{"compound": "Li3As", "space_group": "P63/mmc", "method": "HSE06 + spin-orbit coupling", "S_undoped(600 K) [μV K⁻¹]": -461, "S_undoped(900 K) [μV K⁻¹]": -326}
{"compound": "BaPdPtO6", "space_group": "P312, No. 149", "method": "DFT (r2SCAN)", "phonon band centre [1/cm]": 350, "Debye temperature from the mean phonon frequency [K]": 672, "largest gap in the phonon spectrum [1/cm]": 128, "ZPE [meV atom⁻¹]": 65.1, "specific heat at constant volume at 298 K [J/g·K]": 0.321}